Within DFT-r2SCAN, an O atom (bonded to 1 In, 1 Ga and 1 Zn; 2.68 Å from the defect) at an O vacancy holding two H (charge +2; as one H on metal and a hydroxyl; the missing O was bonded to 1 Ga and 2 Zn; nearest metals Ga at 2.1 Å, Zn at 2.2 Å, Zn at 2.5 Å, Zn at 3.3 Å and Ga at 3.9 Å) in amorphous InGaZnO4 of low density (5.53 g/cm³) (remark: such values missed their lab check; a learned potential made the glass) is found to have a NQCC C_Q for ¹⁷O of 4.65 MHz and an asymmetry parameter η of the electric field gradient tensor of 0.74.